First-principles data

[r2SCAN + Landauer transport] Σ59 (553)[1-10] symmetric tilt grain boundary in rock-salt HfN (remark: this method missed its lab check on pure metals' clean boundaries; a lower structure may exist; may depend on the cell's size; may not be converged): specific resistance = 3.55 fΩ m², mean electron reflection probability = 80.7 %, Landauer conductance per area = 0.2270 ×10¹⁵ S/m²
[PBEsol + Landauer transport] the Σ3 (55-1)/(117)[1-10] asymmetric tilt grain boundary in CsCl-type RhAl (remark: the same calculation in r2SCAN missed its lab check on pure metals' clean boundaries): specific resistance = 3.94 fΩ m², mean electron reflection probability (incident from the (55-1) grain) = 61.9 %, mean electron reflection probability (incident from the (117) grain) = 65.7 %, Landauer conductance per area = 0.1619 ×10¹⁵ S/m²
[PBEsol+SOC + Landauer transport] the hcp Ru(0001) / C40 TaSi2(0001) junction, listed from the bottom up, matched at 3:1 surface cells, strained by up to 1%, close-packed rows parallel (remark: the same calculation in r2SCAN missed its lab check on sharp joins of pure metals; an idealized interface): specific resistance = 3.20 fΩ m², mean electron reflection probability (incident from the lower Ru) = 87.7 %, mean electron reflection probability (incident from the upper TaSi2) = 41.4 %, Landauer conductance per area = 0.2017 ×10¹⁵ S/m²
[PBEsol+SOC + Landauer transport] bcc W(110)/B/bcc W(110) junction with 7 B atoms per nm², listed from the bottom up, close-packed rows parallel (remark: the same calculation in r2SCAN missed its lab check on sharp joins of pure metals; an idealized interface): specific resistance = 0.580 fΩ m², mean electron reflection probability = 30.2 %, Landauer conductance per area = 0.5211 ×10¹⁵ S/m²
[PBEsol + Landauer transport] the MnP-type NiSi(010) / about 5 Å of melt-quenched TaN / MnP-type NiSi(010) junction, the lowest in energy of 3 small samples, listed from the bottom up, close-packed rows parallel (remark: the same calculation in r2SCAN missed its lab check on sharp joins of pure metals; a learned potential made the glass; the film has reacted with the leads): specific resistance = 3.99 fΩ m², mean electron reflection probability = 69.7 %, Landauer conductance per area = 0.1748 ×10¹⁵ S/m²
[r2SCAN + Landauer transport] Σ5 (430)/(100)[001] asymmetric tilt grain boundary in fcc Cu (remark: this method missed its lab check): specific resistance = 0.213 fΩ m², mean electron reflection probability (incident from the (430) grain) = 21.7 %, mean electron reflection probability (incident from the (100) grain) = 17.3 %, Landauer conductance per area = 0.9148 ×10¹⁵ S/m²
[r2SCAN + Landauer transport] Al-terminated θ-CuAl2(110) / 4 atomic planes of hcp Ti(0001) / Al-terminated θ-CuAl2(110) junction, listed from the bottom up, matched at 1:3:1 surface cells, strained by up to 3.7%, close-packed rows parallel (remark: this method missed its lab check on sharp joins of pure metals; an idealized interface; may not be converged): specific resistance = 6.17 fΩ m², mean electron reflection probability = 84.7 %, Landauer conductance per area = 0.1372 ×10¹⁵ S/m²
[PBEsol + Landauer transport] fcc Ir Σ13(431)/[-111] STGB (remark: the same calculation in r2SCAN missed its lab check): specific resistance = 0.624 fΩ m², mean electron reflection probability = 55.8 %, Landauer conductance per area = 0.8953 ×10¹⁵ S/m²